DFT results

rhombohedral TlInB<sub>2</sub>O<sub>6</sub> in R-3, no. 148 by BLYP → theoretical minimum direct band gap 2.248 eV